{"compound": "ordered Mg0.5Cd0.5", "space_group": "Pmma", "system": "r2SCAN-optimized geometry with lattice parameters b < a < c", "method": "HSE06 + Boltzmann transport with a constant mean free path", "remark": "not checked against measurements", "three-axis average of the transverse orbital MR at a field-mean free path product of 100 T nm [%]": 3.6, "three-axis average of the transverse orbital MR at a field-mean free path product of 1000 T nm [%]": 81, "longitudinal orbital MR (three-axis average, field × mean free path = 100 T nm) [%]": 1.6, "longitudinal orbital MR (three-axis average, field × mean free path = 1000 T nm) [%]": 33}
{"compound": "Sr2Rh", "space_group": "Fm-3m", "system": "r2SCAN structure", "method": "HSE06 + Boltzmann transport with a constant mean free path", "remark": "not checked against measurements; the lattice has imaginary phonons at 295 K in one or more functionals", "three-axis average of the transverse orbital MR at a field-mean free path product of 100 T nm [%]": 0.38, "three-axis average of the transverse orbital MR at a field-mean free path product of 1000 T nm [%]": 24, "longitudinal orbital MR (three-axis average, field × mean free path = 100 T nm) [%]": 0.65, "longitudinal orbital MR (three-axis average, field × mean free path = 1000 T nm) [%]": 27}
{"compound": "PbNb3S6", "space_group": "P63/mcm", "system": "r²SCAN geometry", "method": "LAK + Boltzmann transport with a constant mean free path", "remark": "not checked against measurements", "three-axis average of the transverse orbital MR at a field-mean free path product of 100 T nm [%]": 0.84, "three-axis average of the transverse orbital MR at a field-mean free path product of 1000 T nm [%]": 29, "longitudinal orbital MR (three-axis average, field × mean free path = 100 T nm) [%]": 0.14, "longitudinal orbital MR (three-axis average, field × mean free path = 1000 T nm) [%]": 0.74}
{"compound": "TiP2", "space_group": "Pnma", "system": "r2SCAN structure, axes b < a < c", "method": "HSE06 + Boltzmann transport with a constant mean free path", "remark": "not checked against measurements", "three-axis average of the transverse orbital MR at a field-mean free path product of 100 T nm [%]": 2.6, "three-axis average of the transverse orbital MR at a field-mean free path product of 1000 T nm [%]": 61, "longitudinal orbital MR (three-axis average, field × mean free path = 100 T nm) [%]": 1.0, "longitudinal orbital MR (three-axis average, field × mean free path = 1000 T nm) [%]": 14}
{"compound": "Mo2BC", "space_group": "Cmcm", "system": "r2SCAN structure, axes c < a < b", "method": "r2SCAN + spin-orbit coupling + Boltzmann transport with a constant mean free path", "remark": "not checked against measurements; the lattice has imaginary phonons at 295 K in one or more functionals", "three-axis average of the transverse orbital MR at a field-mean free path product of 100 T nm [%]": 1.8, "three-axis average of the transverse orbital MR at a field-mean free path product of 1000 T nm [%]": 47, "longitudinal orbital MR (three-axis average, field × mean free path = 100 T nm) [%]": 0.80, "longitudinal orbital MR (three-axis average, field × mean free path = 1000 T nm) [%]": 13}
{"compound": "CaNi2As2", "space_group": "I4/mmm", "system": "r²SCAN geometry", "method": "HSE06 + Boltzmann transport with a constant mean free path", "remark": "not checked against measurements", "three-axis average of the transverse orbital MR at a field-mean free path product of 100 T nm [%]": 0.70, "three-axis average of the transverse orbital MR at a field-mean free path product of 1000 T nm [%]": 21, "longitudinal orbital MR (three-axis average, field × mean free path = 100 T nm) [%]": 0.18, "longitudinal orbital MR (three-axis average, field × mean free path = 1000 T nm) [%]": 6.9}
{"compound": "MgCu2-type SrAl2", "space_group": "Fd-3m", "system": "r2SCAN structure", "method": "r2SCAN + Boltzmann transport with a constant mean free path", "remark": "not checked against measurements", "three-axis average of the transverse orbital MR at a field-mean free path product of 100 T nm [%]": 1.3, "three-axis average of the transverse orbital MR at a field-mean free path product of 1000 T nm [%]": 43, "longitudinal orbital MR (three-axis average, field × mean free path = 100 T nm) [%]": 0.47, "longitudinal orbital MR (three-axis average, field × mean free path = 1000 T nm) [%]": 9.4}
{"compound": "Au2InGa2", "space_group": "P63/mmc", "system": "r²SCAN geometry", "method": "r2SCAN + Boltzmann transport with a constant mean free path", "remark": "not checked against measurements", "three-axis average of the transverse orbital MR at a field-mean free path product of 100 T nm [%]": 1.9, "three-axis average of the transverse orbital MR at a field-mean free path product of 1000 T nm [%]": 42, "longitudinal orbital MR (three-axis average, field × mean free path = 100 T nm) [%]": 0.65, "longitudinal orbital MR (three-axis average, field × mean free path = 1000 T nm) [%]": 11}
{"compound": "HfAu", "space_group": "P4/nmm", "system": "r²SCAN geometry", "method": "PBEsol + Boltzmann transport with a constant mean free path", "remark": "not checked against measurements", "three-axis average of the transverse orbital MR at a field-mean free path product of 100 T nm [%]": 0.60, "three-axis average of the transverse orbital MR at a field-mean free path product of 1000 T nm [%]": 20, "longitudinal orbital MR (three-axis average, field × mean free path = 100 T nm) [%]": 0.37, "longitudinal orbital MR (three-axis average, field × mean free path = 1000 T nm) [%]": 9.9}
{"compound": "1T-TiTe2", "space_group": "P-3m1", "system": "r²SCAN geometry", "method": "HSE06 + Boltzmann transport with a constant mean free path", "remark": "not checked against measurements; without dispersion, so weakly bound layers or chains may lie too far apart; the lattice has imaginary phonons at 295 K in one or more functionals", "three-axis average of the transverse orbital MR at a field-mean free path product of 100 T nm [%]": 1.4, "three-axis average of the transverse orbital MR at a field-mean free path product of 1000 T nm [%]": 60, "longitudinal orbital MR (three-axis average, field × mean free path = 100 T nm) [%]": 0.54, "longitudinal orbital MR (three-axis average, field × mean free path = 1000 T nm) [%]": 13}
{"compound": "Mg3Pd", "space_group": "P63cm", "system": "r²SCAN geometry", "method": "PBEsol + Boltzmann transport with a constant mean free path", "remark": "not checked against measurements", "three-axis average of the transverse orbital MR at a field-mean free path product of 100 T nm [%]": 11, "three-axis average of the transverse orbital MR at a field-mean free path product of 1000 T nm [%]": 170, "longitudinal orbital MR (three-axis average, field × mean free path = 100 T nm) [%]": 5.6, "longitudinal orbital MR (three-axis average, field × mean free path = 1000 T nm) [%]": 50}
{"compound": "CaNi2Si", "space_group": "P63/mmc", "system": "r2SCAN structure", "method": "PBEsol + Boltzmann transport with a constant mean free path", "remark": "not checked against measurements", "three-axis average of the transverse orbital MR at a field-mean free path product of 100 T nm [%]": 2.2, "three-axis average of the transverse orbital MR at a field-mean free path product of 1000 T nm [%]": 28, "longitudinal orbital MR (three-axis average, field × mean free path = 100 T nm) [%]": 1.4, "longitudinal orbital MR (three-axis average, field × mean free path = 1000 T nm) [%]": 13}
{"compound": "cubic CaAuBi", "system": "r²SCAN geometry", "method": "LAK + Boltzmann transport with a constant mean free path", "remark": "not checked against measurements; without dispersion, so weakly bound layers or chains may lie too far apart", "three-axis average of the transverse orbital MR at a field-mean free path product of 100 T nm [%]": 6.5, "three-axis average of the transverse orbital MR at a field-mean free path product of 1000 T nm [%]": 310, "longitudinal orbital MR (three-axis average, field × mean free path = 100 T nm) [%]": 6.4, "longitudinal orbital MR (three-axis average, field × mean free path = 1000 T nm) [%]": 130}
{"compound": "CaSn3", "space_group": "Pm-3m", "system": "r2SCAN structure", "method": "r2SCAN + Boltzmann transport with a constant mean free path", "remark": "not checked against measurements; the lattice has imaginary phonons at 295 K in one or more functionals", "three-axis average of the transverse orbital MR at a field-mean free path product of 100 T nm [%]": 7.3, "three-axis average of the transverse orbital MR at a field-mean free path product of 1000 T nm [%]": 130, "longitudinal orbital MR (three-axis average, field × mean free path = 100 T nm) [%]": 2.4, "longitudinal orbital MR (three-axis average, field × mean free path = 1000 T nm) [%]": 26}
{"compound": "LaPdIn2", "space_group": "Cmcm", "system": "DFT-r2SCAN optimised structure, a_0 < c_0 < b_0", "method": "r2SCAN + Boltzmann transport with a constant mean free path", "remark": "not checked against measurements", "three-axis average of the transverse orbital MR at a field-mean free path product of 100 T nm [%]": 1.7, "three-axis average of the transverse orbital MR at a field-mean free path product of 1000 T nm [%]": 40, "longitudinal orbital MR (three-axis average, field × mean free path = 100 T nm) [%]": 0.85, "longitudinal orbital MR (three-axis average, field × mean free path = 1000 T nm) [%]": 17}
{"compound": "φ-AgIn2", "system": "r²SCAN geometry", "method": "LAK + Boltzmann transport with a constant mean free path", "remark": "not checked against measurements", "three-axis average of the transverse orbital MR at a field-mean free path product of 100 T nm [%]": 3.5, "three-axis average of the transverse orbital MR at a field-mean free path product of 1000 T nm [%]": 74, "longitudinal orbital MR (three-axis average, field × mean free path = 100 T nm) [%]": 2.0, "longitudinal orbital MR (three-axis average, field × mean free path = 1000 T nm) [%]": 33}
{"compound": "C40 VSi2", "space_group": "P6222", "system": "r²SCAN geometry", "method": "r2SCAN + Boltzmann transport with a constant mean free path", "remark": "not checked against measurements", "three-axis average of the transverse orbital MR at a field-mean free path product of 100 T nm [%]": 0.81, "three-axis average of the transverse orbital MR at a field-mean free path product of 1000 T nm [%]": 32, "longitudinal orbital MR (three-axis average, field × mean free path = 100 T nm) [%]": 0.46, "longitudinal orbital MR (three-axis average, field × mean free path = 1000 T nm) [%]": 19}
{"compound": "rhombohedral Ni3Se2", "space_group": "R32", "system": "r²SCAN geometry", "method": "HSE06 + Boltzmann transport with a constant mean free path", "remark": "not checked against measurements", "three-axis average of the transverse orbital MR at a field-mean free path product of 100 T nm [%]": 0.45, "three-axis average of the transverse orbital MR at a field-mean free path product of 1000 T nm [%]": 17, "longitudinal orbital MR (three-axis average, field × mean free path = 100 T nm) [%]": 0.15, "longitudinal orbital MR (three-axis average, field × mean free path = 1000 T nm) [%]": 6.8}
{"compound": "Lu5NiPb3", "space_group": "P63/mcm", "system": "r²SCAN geometry", "method": "LAK + Boltzmann transport with a constant mean free path", "remark": "not checked against measurements", "three-axis average of the transverse orbital MR at a field-mean free path product of 100 T nm [%]": 6.6, "three-axis average of the transverse orbital MR at a field-mean free path product of 1000 T nm [%]": 140, "longitudinal orbital MR (three-axis average, field × mean free path = 100 T nm) [%]": 3.7, "longitudinal orbital MR (three-axis average, field × mean free path = 1000 T nm) [%]": 48}
{"compound": "YNiGe", "space_group": "Pnma", "system": "r2SCAN-optimized geometry with lattice parameters b < a < c", "method": "LAK + Boltzmann transport with a constant mean free path", "remark": "not checked against measurements", "three-axis average of the transverse orbital MR at a field-mean free path product of 100 T nm [%]": 2.2, "three-axis average of the transverse orbital MR at a field-mean free path product of 1000 T nm [%]": 46, "longitudinal orbital MR (three-axis average, field × mean free path = 100 T nm) [%]": 1.3, "longitudinal orbital MR (three-axis average, field × mean free path = 1000 T nm) [%]": 22}
{"compound": "Nb5Ga13", "space_group": "Cmmm", "system": "r2SCAN cell and atomic positions, with b > a > c", "method": "HSE06 + Boltzmann transport with a constant mean free path", "remark": "not checked against measurements", "three-axis average of the transverse orbital MR at a field-mean free path product of 100 T nm [%]": 3.9, "three-axis average of the transverse orbital MR at a field-mean free path product of 1000 T nm [%]": 97, "longitudinal orbital MR (three-axis average, field × mean free path = 100 T nm) [%]": 1.3, "longitudinal orbital MR (three-axis average, field × mean free path = 1000 T nm) [%]": 18}
{"compound": "LuAgSi", "space_group": "P-62m", "system": "r²SCAN geometry", "method": "r2SCAN + Boltzmann transport with a constant mean free path", "remark": "not checked against measurements", "three-axis average of the transverse orbital MR at a field-mean free path product of 100 T nm [%]": 2.4, "three-axis average of the transverse orbital MR at a field-mean free path product of 1000 T nm [%]": 90, "longitudinal orbital MR (three-axis average, field × mean free path = 100 T nm) [%]": 0.62, "longitudinal orbital MR (three-axis average, field × mean free path = 1000 T nm) [%]": 13}
{"compound": "SrGe2", "space_group": "P-3m1", "system": "r²SCAN geometry", "method": "HSE06 + Boltzmann transport with a constant mean free path", "remark": "not checked against measurements", "three-axis average of the transverse orbital MR at a field-mean free path product of 100 T nm [%]": 3.1, "three-axis average of the transverse orbital MR at a field-mean free path product of 1000 T nm [%]": 150, "longitudinal orbital MR (three-axis average, field × mean free path = 100 T nm) [%]": 1.4, "longitudinal orbital MR (three-axis average, field × mean free path = 1000 T nm) [%]": 38}
{"compound": "Mo2CoB2", "space_group": "Immm", "system": "r2SCAN-relaxed structure, a < b < c", "method": "PBEsol + Boltzmann transport with a constant mean free path", "remark": "not checked against measurements", "three-axis average of the transverse orbital MR at a field-mean free path product of 100 T nm [%]": 1.5, "three-axis average of the transverse orbital MR at a field-mean free path product of 1000 T nm [%]": 36, "longitudinal orbital MR (three-axis average, field × mean free path = 100 T nm) [%]": 0.64, "longitudinal orbital MR (three-axis average, field × mean free path = 1000 T nm) [%]": 17}